Computed values

We ran DFT (r2SCAN) on Co substituting for Al at the coincidence interface of RuAl(110) with Si-terminated 3C-SiC(111) (one solute atom per 1.64 nm², matched at 13:20 surface cells, rotated by 16.1°, SiC strained by 0.8% and -1.3%) (remark: not checked against measurements; an idealized interface, with no sites tried inside the SiC) and found that its energy change on moving the solute from a substitutional site in bulk RuAl to the most stable segregation site is -0.56 eV.
When Si substituting for Ru at the Σ7 (321)[-111] symmetric tilt grain boundary in CsCl-type RuAl (substituting on the most open Ru site, one solute atom per 1.00 nm²) is calculated with DFT (r2SCAN) (remark: not checked against measurements), the E_seg vs. substitutional solute in bulk RuAl (E_seg < 0: segregation favored) is -0.02 eV.